{"formula": "CCHCHCHCHC* + O* → CCHCHCCHC* + OH* on Ru(10-11)", "xc": "rev-vdW-DF2", "remark": "not checked against measurements", "ΔE_r (each adsorbed species calculated separately) [eV]": 0.12}
{"formula": "reaction Mo(EtCp)2* + O* → Mo(EtCp)* + cyclo[C(CH2CH3)(O)CHCHCHCH]* on Mo(110)", "xc": "r2SCAN+rVV10//rev-vdW-DF2", "remark": "this method puts whole depositions too far uphill", "ΔE_r (each adsorbed species calculated separately) [eV]": 1.63}